Calculated properties

According to DD-r2SCAN, vanadium (V, which isn't a vacancy) on In's site in bixbyite In2O3 (Ia-3) (in its lowest form at each charge) (remark: not checked against measurements) has a relaxation volume (charge +2, Fermi level at the valence band top) of -6.0 Å³, a relaxation volume (charge +2, Fermi level at the conduction band bottom) of 5.4 Å³, a slope of the formation energy with tensile biaxial strain in the (001) plane (charge +2, Fermi level at the valence band top, minimum over orientations) of 42 meV/%, a slope of the formation energy with tensile biaxial strain in the (001) plane (charge +2, Fermi level at the valence band top, maximum over orientations) of 86 meV/%, a slope of the formation energy with tensile strain under uniaxial stress along [110] (charge +2, Fermi level at the valence band top, minimum over orientations) of -10 meV/% and a slope of the formation energy with tensile strain under uniaxial stress along [110] (charge +2, Fermi level at the valence band top, maximum over orientations) of 39 meV/%.
According to hybrid DFT (HSE06), Brᵢ in diamond cubic silicon (in the lowest form on its migration path) (remark: a rival form or path lies close; the same calculation in r2SCAN missed its lab check) has a relaxation volume (charge +1, Fermi level at the valence band top) of 23.7 Å³ and a relaxation volume (charge +1, Fermi level at the conduction band bottom) of 20.8 Å³.
According to DFT (r2SCAN), Hᵢ in Mo₃Al (Pm3̄n) has a relaxation volume (216-site supercell) of 2.8 Å³, a distance from the defect atom to the nearest Mo atom of 1.82 Å and a Bader charge of the H defect atom of -0.68 e.
According to DFT (r2SCAN), Sb on N's site in wurtzite GaN (P63mc) (in its lowest form at each charge) (remark: not checked against measurements) has a relaxation volume (charge 0) of 24.5 Å³, a slope of the formation energy with tensile biaxial strain in the (001) plane (charge 0) of -450 meV/% and a slope of the formation energy with tensile strain under uniaxial stress along [100] (charge 0) of -152 meV/%.
At the DFT-PBEsol level, Ni(Ti) in delta-titanium mononitride (remark: not checked against measurements) shows a relaxation volume of 0.8 Å³, a slope of the formation energy with tensile biaxial strain in the (001) plane of -23 meV/% and a slope of the formation energy with tensile strain under uniaxial stress along [100] of -10 meV/%.
At the DD-r2SCAN level, Si on Y's site next to a vacancy of O in cubic Y2O3 (Ia-3) (in its lowest form at each charge) (remark: not checked against measurements) shows a relaxation volume (charge +3, Fermi level at the valence band top) of -9.5 Å³, a relaxation volume (charge +3, Fermi level at the conduction band bottom) of 4.5 Å³, a slope of the formation energy with tensile biaxial strain in the (001) plane (charge +3, Fermi level at the valence band top, minimum over orientations) of 78 meV/%, a slope of the formation energy with tensile biaxial strain in the (001) plane (charge +3, Fermi level at the valence band top, maximum over orientations) of 104 meV/%, a slope of the formation energy with tensile strain under uniaxial stress along [110] (charge +3, Fermi level at the valence band top, minimum over orientations) of -21 meV/% and a slope of the formation energy with tensile strain under uniaxial stress along [110] (charge +3, Fermi level at the valence band top, maximum over orientations) of 105 meV/%.
At the DFT (r2SCAN) level, the (P(Si)–V(C)) defect complex in 3C-silicon carbide (in its lowest form at each charge) (remark: not checked against measurements) shows a relaxation volume (charge 0) of -1.9 Å³, a slope of the formation energy with tensile biaxial strain in the (001) plane (charge 0, minimum over orientations) of -5 meV/%, a slope of the formation energy with tensile biaxial strain in the (001) plane (charge 0, maximum over orientations) of 118 meV/%, a slope of the formation energy with tensile strain under uniaxial stress along [110] (charge 0, minimum over orientations) of -62 meV/% and a slope of the formation energy with tensile strain under uniaxial stress along [110] (charge 0, maximum over orientations) of 187 meV/%.
According to DD-r2SCAN, Kᵢ in cubic diamond (carbon) (in the lowest form on its migration path) (remark: the same calculation in r2SCAN missed its lab check) has a relaxation volume (charge +1, Fermi level at the valence band top) of 18.1 Å³ and a relaxation volume (charge +1, Fermi level at the conduction band bottom) of 19.0 Å³.
According to DFT (r2SCAN), Zrᵢ in monoclinic hafnia (P2₁/c) (in the lowest form on its migration path) (remark: a rival form or path lies close; not checked against measurements) has a relaxation volume (charge +2, Fermi level at the valence band top) of 11.2 Å³ and a relaxation volume (charge +2, Fermi level at the conduction band bottom) of 12.9 Å³.
At the DD-r2SCAN level, Ge on In's site next to a vacancy of In in zinc-blende InP (F-43m) (in the lowest form on its migration path) (remark: the same calculation in r2SCAN missed its lab check) shows a relaxation volume (charge -2, Fermi level at the valence band top) of -31.7 Å³ and a relaxation volume (charge -2, Fermi level at the conduction band bottom) of -59.8 Å³.
According to DFT (r2SCAN), Nb on Si's site in CoSi (P213) has a relaxation volume (216-site supercell) of 8.7 Å³, a distance from the defect atom to the nearest Co atom of 2.43 Å, a displacement of the Nb defect atom from the center of its site of 0.06 Å and a Bader charge of the Nb defect atom of 1.24 e.
At the DFT (r2SCAN) level, Zrᵢ in zirconium trialuminide (Al₃Zr) (I4/mmm) (in an open site, not as a dumbbell, lowest such form found, D023 structure) shows a relaxation volume (128-site supercell) of 29.1 Å³.
At the DFT (r2SCAN) level, Cu on Ga's site in zinc-blende GaAs (F-43m) (in its lowest form at each charge) shows a relaxation volume (charge 0) of -5.4 Å³, a slope of the formation energy with tensile biaxial strain in the (001) plane (charge 0) of 28 meV/%, a slope of the formation energy with tensile strain under uniaxial stress along [110] (charge 0, minimum over orientations) of 4 meV/% and a slope of the formation energy with tensile strain under uniaxial stress along [110] (charge 0, maximum over orientations) of 24 meV/%.
According to DD-r2SCAN, Y(Al) in wurtzite aluminum nitride (P6₃mc) (in its lowest form at each charge) (remark: not checked against measurements) has a relaxation volume (charge +1, Fermi level at the valence band top) of 12.4 Å³, a relaxation volume (charge +1, Fermi level at the conduction band bottom) of 19.4 Å³, a slope of the formation energy with tensile biaxial strain in the (001) plane (charge +1, Fermi level at the valence band top) of -200 meV/%, a slope of the formation energy with tensile strain under uniaxial stress along [100] (charge +1, Fermi level at the valence band top, minimum over orientations) of -75 meV/% and a slope of the formation energy with tensile strain under uniaxial stress along [100] (charge +1, Fermi level at the valence band top, maximum over orientations) of -62 meV/%.
At the DFT (r2SCAN) level, the (C(O)–Hᵢ) defect complex in quartz (silicon dioxide) (P3₂21) (in its lowest form at each charge) (remark: not checked against measurements) shows a relaxation volume (charge 0) of 10.7 Å³.
According to DFT (r2SCAN), interstitial Cl in Nb3Al (Pm-3n) (remark: the lattice has imaginary phonons in one or more functionals; a host atom left its site as it relaxed; may depend on the cell's size; another form has nearly the same energy) has a relaxation volume (216-site supercell) of 21.4 Å³, a distance from the defect atom to the nearest Al atom of 2.16 Å and a Bader charge of the Cl defect atom of -1.19 e.
At the DFT (r2SCAN) level, the (P(Ge)–Oᵢ) defect complex in zinc-blende Si₀.₅Ge₀.₅ (an ordered alloy, in its lowest form at each charge) (remark: not checked against measurements) shows a relaxation volume (charge -1, Fermi level at the valence band top) of -0.1 Å³, a relaxation volume (charge -1, Fermi level at the conduction band bottom) of 2.7 Å³, a slope of the formation energy with tensile biaxial strain in the (001) plane (charge -1, Fermi level at the valence band top, minimum over orientations) of -20 meV/%, a slope of the formation energy with tensile biaxial strain in the (001) plane (charge -1, Fermi level at the valence band top, maximum over orientations) of 42 meV/%, a slope of the formation energy with tensile strain under uniaxial stress along [110] (charge -1, Fermi level at the valence band top, minimum over orientations) of -10 meV/% and a slope of the formation energy with tensile strain under uniaxial stress along [110] (charge -1, Fermi level at the valence band top, maximum over orientations) of 36 meV/%.
According to DFT-PBEsol, the (Y(Al)–V(Al)) defect complex in alpha-aluminum oxide (in the lowest form on its migration path) (remark: a rival form or path lies close; not checked against measurements) has a relaxation volume (charge -3, Fermi level at the valence band top) of 17.0 Å³ and a relaxation volume (charge -3, Fermi level at the conduction band bottom) of -7.6 Å³.
At the DFT (r2SCAN) level, Ni(Al) in niobium trialuminide (Al₃Nb) (I4/mmm) (the 2b Al site, D022 structure) (remark: it's magnetic in only some functionals) shows a relaxation volume (256-site supercell) of -2.5 Å³, a distance from the defect atom to the nearest Nb atom of 2.73 Å, a Bader charge of the Ni defect atom of -0.79 e and a local magnetic moment of the Ni defect atom along the cell's of 0.56 μB.
At the DD-r2SCAN level, the (Ga(Zn)–Oᵢ) defect complex in IGZO (InGaZnO₄) (P2/m) (with its cations ordered, in its lowest form at each charge) (remark: not checked against measurements) shows a relaxation volume (charge -1, Fermi level at the valence band top) of 8.7 Å³, a relaxation volume (charge -1, Fermi level at the conduction band bottom) of 5.0 Å³, a slope of the formation energy with tensile biaxial strain in the (001) plane (charge -1, Fermi level at the valence band top) of -302 meV/% and a slope of the formation energy with tensile strain under uniaxial stress along [100] (charge -1, Fermi level at the valence band top) of -82 meV/%.
At the DD-r2SCAN level, F(O) in rutile stannic oxide (P4₂/mnm) (in its lowest form at each charge) (remark: not checked against measurements) shows a relaxation volume (charge +1, Fermi level at the valence band top) of 0.6 Å³, a relaxation volume (charge +1, Fermi level at the conduction band bottom) of 9.2 Å³, a slope of the formation energy with tensile biaxial strain in the (001) plane (charge +1, Fermi level at the valence band top) of 7 meV/% and a slope of the formation energy with tensile strain under uniaxial stress along [100] (charge +1, Fermi level at the valence band top) of 1 meV/%.
At the DFT (r2SCAN) level, off-center P on W's site in tungsten disilicide (WSi₂) (I4/mmm) shows a relaxation volume (225-site supercell) of 6.6 Å³, a distance from the defect atom to the nearest Si atom of 2.26 Å, a displacement of the P defect atom from the center of its site of 0.72 Å and a Bader charge of the P defect atom of -1.41 e.
At the DFT (r2SCAN) level, the (P(Ge)–Fᵢ) defect complex in diamond-cubic germanium (in its lowest form at each charge) shows a relaxation volume (charge 0) of 3.5 Å³, a slope of the formation energy with tensile biaxial strain in the (001) plane (charge 0) of -20 meV/%, a slope of the formation energy with tensile strain under uniaxial stress along [110] (charge 0, minimum over orientations) of -13 meV/% and a slope of the formation energy with tensile strain under uniaxial stress along [110] (charge 0, maximum over orientations) of -8 meV/%.
According to DFT (r2SCAN), off-center C on Al's site in Pt₂Al₃ (P3̄m1) (the 2d Al site) has a relaxation volume (180-site supercell) of 0.3 Å³, a distance from the defect atom to the nearest Pt atom of 1.91 Å, a displacement of the C defect atom from the center of its site of 1.06 Å and a Bader charge of the C defect atom of -0.66 e.
At the DD-r2SCAN level, V(P) in 3C-gallium(III) phosphide (in its lowest form at each charge) (remark: not checked against measurements) shows a relaxation volume (charge -1, Fermi level at the valence band top) of -20.1 Å³, a relaxation volume (charge -1, Fermi level at the conduction band bottom) of -17.3 Å³, a slope of the formation energy with tensile biaxial strain in the (001) plane (charge -1, Fermi level at the valence band top, minimum over orientations) of 30 meV/%, a slope of the formation energy with tensile biaxial strain in the (001) plane (charge -1, Fermi level at the valence band top, maximum over orientations) of 332 meV/%, a slope of the formation energy with tensile strain under uniaxial stress along [110] (charge -1, Fermi level at the valence band top, minimum over orientations) of 14 meV/% and a slope of the formation energy with tensile strain under uniaxial stress along [110] (charge -1, Fermi level at the valence band top, maximum over orientations) of 163 meV/%.
According to DFT-PBEsol, O on N's site next to a vacancy of N in rock-salt ZrN (Fm-3m) (in the lowest form on its migration path) (remark: a rival form or path lies close; not checked against measurements) has a relaxation volume of 0.3 Å³.
According to DFT (r2SCAN), the (F(O)–Hᵢ) defect complex in m-zirconium dioxide (in its lowest form at each charge) (remark: the pair may not be bound; not checked against measurements) has a relaxation volume (charge +2, Fermi level at the valence band top) of -0.7 Å³, a relaxation volume (charge +2, Fermi level at the conduction band bottom) of -0.5 Å³, a slope of the formation energy with tensile biaxial strain in the (001) plane (charge +2, Fermi level at the valence band top) of -26 meV/% and a slope of the formation energy with tensile strain under uniaxial stress along [100] (charge +2, Fermi level at the valence band top) of 58 meV/%.
According to DFT (r2SCAN), Y(Ni) in CaF2-type nickel disilicide (remark: not checked against measurements) has a relaxation volume of 23.4 Å³, a slope of the formation energy with tensile biaxial strain in the (001) plane of -145 meV/% and a slope of the formation energy with tensile strain under uniaxial stress along [100] of -43 meV/%.
At the DFT (r2SCAN) level, Zrᵢ in anatase titania (I4₁/amd) (in the lowest form on its migration path) (remark: not checked against measurements) shows a relaxation volume (charge +4, Fermi level at the valence band top) of 26.4 Å³ and a relaxation volume (charge +4, Fermi level at the conduction band bottom) of 24.2 Å³.
According to DFT (r2SCAN), off-center H on Si's site in TiSi2 (Cmcm) (the 4c Si site whose nearest neighbor is Si at 2.38 Å) has a relaxation volume (216-site supercell) of -3.6 Å³, a distance from the defect atom to the nearest Ti atom of 2.02 Å, a displacement of the H defect atom from the center of its site of 1.18 Å and a Bader charge of the H defect atom of -0.47 e.
At the DFT (r2SCAN) level, off-center N on Si's site in zirconium monosilicide (ZrSi) (Cmcm) shows a relaxation volume (192-site supercell) of -2.5 Å³, a distance from the defect atom to the nearest Zr atom of 2.03 Å, a displacement of the N defect atom from the center of its site of 0.89 Å and a Bader charge of the N defect atom of -1.72 e.
At the DD-r2SCAN level, B on Si's site next to P on Si's site in β-Si3N4 (P63/m) (in its lowest form at each charge) (remark: not checked against measurements) shows a relaxation volume (charge 0) of -10.0 Å³, a slope of the formation energy with tensile biaxial strain in the (001) plane (charge 0) of 261 meV/%, a slope of the formation energy with tensile strain under uniaxial stress along [100] (charge 0, minimum over orientations) of 69 meV/% and a slope of the formation energy with tensile strain under uniaxial stress along [100] (charge 0, maximum over orientations) of 85 meV/%.